compound; case; theory; remark; binding energy (positive if bound) relative to a free Se atom (charge +1 before and after) [eV]
an O vacancy with added Se near the interface of amorphous SiO2 on amorphous InGaZnO4 (model 2); 1.2 Å into the amorphous InGaZnO4 from interface 1; DFT (r2SCAN); "one site in one model; includes a wider rearrangement of the stack; not checked against measurements"; 3.05